Calculated properties

| formula | space group | system | theory | remark | result |
|---|---|---|---|---|---|
| tetragonal CaLaIr | I4mm | constrained to the CaLaNi lattice | DFT-r2SCAN | - | Drude plasma energy (mean over directions) 2.838 eV; Drude plasma energy (in the basal plane) 3.266 eV; resistivity times mean free path, ρλ (mean over directions) 28.86 10⁻¹⁶ Ω m²; resistivity times mean free path, ρλ (in the basal plane) 22.32 10⁻¹⁶ Ω m² |
| monoclinic TiAl₅ | C2/m | - | DFT-r2SCAN | doubtful | Drude plasma energy (mean over directions) 5.248 eV |
| cubic TaMoW₂ | Fm3̄m | - | DFT-PBEsol | - | Drude plasma energy (mean over directions) 7.277 eV; resistivity times mean free path, ρλ (mean over directions) 8.486 10⁻¹⁶ Ω m²; Poisson's ratio (Hill average) 0.313; longitudinal speed of sound in a polycrystal 5.160 km/s; transverse speed of sound in a polycrystal 2.692 km/s; elastic Debye temperature 355.9 K |
| cubic ZnGe₂ | Fm3̄m | - | DFT-PBEsol | - | Drude plasma energy (mean over directions) 9.058 eV; resistivity times mean free path, ρλ (mean over directions) 8.266 10⁻¹⁶ Ω m² |